Calculated properties

## NbSn4S6Se4 in P3m1, substitutional chlorine on the sulfur site (site 2 of 6), 1 in 24
r2SCAN+D3(BJ) results
cell length a: 3.674 Å
cell parameter along the c axis: 30.26 Å
average distance from the impurity site to the 3 nearest atoms: 2.732 Å
relative variation of the volume per atom: 0.455 %

## Ba3FeTa2O9 in P-3m1
SevenNet-l3i5 (machine-learned potential) results
isotropic shear modulus μ (Hill approximation): 39.72 GPa
polycrystalline Young's modulus (Hill): 108.0 GPa
C11: 209.1 GPa
C12: 95.68 GPa
C13: 79.71 GPa
C33: 227.6 GPa

## Na4AgI5 in R-3m, neutral missing iodine atom (site 1 of 3), 30-atom cell, from the pure elements
TM results
remark: doubtful: it includes the strain energy of another functional's geometry
formation energy E_f: 3.84 eV

## Ru4CoAu4 in I4/mmm
r²SCAN results
remark: doubtful: the run may have ended in a false, metastable or unconverged electronic or spin state
N(E) within ~0.4 eV of E_F: 1.259 states/eV per atom
spin polarisation in the vicinity of the Fermi level: 7.38 %
largest on-site spin moment: 0.786 Bohr magnetons

## WMoS2Te2 in P21/m, substitutional antimony on the molybdenum site, 1 in 4
SCAN results
remark: doubtful: it includes the strain energy of another functional's geometry
energy of substitution: 3.90 eV

## LaCu2SnSb in Cmme, Pd substituting for Cu (5-fold site), 1 in 12
PBEsol results
N(E) within ~0.4 eV of E_F: 0.247 states/eV per atom

## Fe5Al8 in I-43m, Tl substituting for Al (12-fold site), 1 in 16
HSE06 results
remark: doubtful
energy of substitution: 1.90 eV

## BaMgCuAs2 in I-4m2, (100) surface, 6.3 Å film
PBEsol results
E_vac − E_F: 3.47 eV

## CaLaPd4Ge2 in P-6m2, (11-20) facet, 6.5 Å film
r²SCAN results
N(E) within ~0.2 eV of E_F: 0.430 states/eV per atom

## HfAuAg in P4/nmm
PET-OMAD-S (machine-learned potential) results
bulk elastic modulus: 132 GPa

## Sc5SnTe5 in C2/m, (0 1 0) facet, 8.7 Å film
PBEsol results
surface energy σ: 0.49 J/m²

## BaIn4Bi2 in P42/mnm
HSE06 results
N(E) within ~0.4 eV of E_F: 0.374 states/eV per atom